Computed values

crystal; theory; remark; result
In-Ga-Zn-O in the amorphous phase, cation composition In:Ga:Zn = 2:1:2; DD-RSH-CAM (Thomas-Fermi range); "a learned potential made the glass; this method's gaps are too wide, to judge by measurements; larger cells give narrower gaps"; theoretical bandgap with tail states included 3.98 eV
borosilicate glass with four B to 15 Si; DD-PBE0 on r2SCAN+rVV10 cells; the glass is a bond-switching model; theoretical bandgap including band-tail states 10.54 eV